{"compound": "Zr2PdAs3", "space_group": "P-4m2, #115", "method": "hybrid DFT (HSE06)", "E_f [eV per atom]": -0.98}
{"compound": "ScZnGaAl", "space_group": "Pmmm, #47", "method": "MACE-MPA-0 (machine-learned potential)", "E_f [eV per atom]": -0.45}